DFT results

Calculations on Nb on the Mo site (NbMo) in Al2 Mo1 O6 [P4₂/mnm] (Δμ at the growth limit of lowest defect ΔH_f) with r²SCAN with HSE06 band edges yield an E_form at the VBM (q = 0) of 1.51 eV and an E_form at the VBM (q = -1) of 1.92 eV.